Simulation summary

When the band of the O-H stretch of OH bonded to Si (2 modes per cell) at the reacting site after the step O-SiMe3* + WF6 → O-WF5* + SiMe3F (earlier: SiMe3(NMe2) binds at O-H and loses NMe2 as HNMe2) on (101)-oriented alpha-cristobalite SiO2 with 4.9 Q3 Si-OH surface sites per nm² (slab model with a cell area of 1.6 nm²) is calculated with rev-vdW-DF2 (remark: not checked against measurements; the product may have lower forms), the IR band intensity per simulation cell (electric field along the surface normal) is 56 km/mol.